crystal; space group; system; functional; remark; result
Cu2Y2Sr2SeSTe4; Amm2; -; DFT (r2SCAN); -; formation energy from the elements -1.57 eV/atom
AlV4W; F-43m; -; AM05; -; electronic density of states near the Fermi level (within about 0.4 eV) 1.230 states/eV per atom
NbMgCaN3; C2; -; DFT (LDA); -; calculated band gap 1.20 eV
Al3ZrHf; Cc; 2 + 2 superlattice; MACE-MPA-0 (machine-learned potential); -; mean atomic volume 18.3 Å³ per atom
GaAuCuLaGe; Imm2; 3 + 3 superlattice; DFT (r2SCAN); -; formation energy from the elements -0.62 eV/atom
ordered Hf0.5Ti0.5Ir; Pmma; 2 + 2 superlattice; DFT (r2SCAN); -; electronic density of states near the Fermi level (within about 0.4 eV) 0.758 states/eV per atom
RbAlS2; Ama2; -; DFT (r2SCAN); -; formation energy from the elements -1.51 eV/atom
Ca2Ba2SeSTe2; Pm; 1 + 1 superlattice; PET-OMAD-S (machine-learned potential); -; mean atomic volume 32.1 Å³ per atom
ZnAuPtNi; P4/mmm; 1 + 1 superlattice; DFT-PBEsol; -; mean atomic volume 13.8 Å³ per atom
CuYMgAs2; P3m1; -; DFT-PBEsol; -; mean atomic volume 20.1 Å³ per atom
Zr2CN; P4/mmm; 1 + 1 superlattice; PET-MAD-S 1.6 (machine-learned potential); -; bulk elastic modulus 212 GPa
GeHfO3; R3m; -; hybrid DFT (HSE06); -; mean atomic volume 13.9 Å³ per atom
VZn2Se4; I-4; -; optPBE-vdW; -; "reflectivity at 589 nm 35.16 %; index of refraction at 589 nm 3.714; k at 589 nm 0.830; index of refraction at 193 nm 2.006; k at 193 nm 1.610"
PtNiTiSc3; Pmma; 2 + 2 superlattice; AM05; doubtful: it includes the strain energy of another functional's geometry; formation energy from the elements -0.50 eV/atom
In2O; -; 2D sheet, two layers, parallel, In over a deeper In; r²SCAN+D3(BJ); -; work function Φ 4.27 eV
Ag2Mg3Sr; P6/mmm; -; DFT (r2SCAN); -; electronic density of states near the Fermi level (within about 0.4 eV) 0.497 states/eV per atom